First-principles data

Al(CH3)I2 adsorbed on Al/Cu-terminated θ-CuAl2(101) / RPBE//rev-vdW-DF2 (remark: the same calculation in rev-vdW-DF2 missed its lab check on binding energies; some starts fell apart, so it may be short-lived) / harmonic Gibbs free energy of adsorption at 10 Pa and 200 °C: 0.63 eV / harmonic Gibbs free energy of adsorption at 10 Pa and 300 °C: 0.90 eV / harmonic Gibbs free energy of adsorption at 10 Pa and 400 °C: 1.17 eV
CO on the Al/Ru-terminated (110) surface of RuAl / optB88-vdW//rev-vdW-DF2 (remark: the same calculation in rev-vdW-DF2 missed its lab check on binding energies) / harmonic Gibbs free energy of adsorption at 10 Pa and 200 °C: -1.06 eV / harmonic Gibbs free energy of adsorption at 10 Pa and 300 °C: -0.83 eV / harmonic Gibbs free energy of adsorption at 10 Pa and 400 °C: -0.61 eV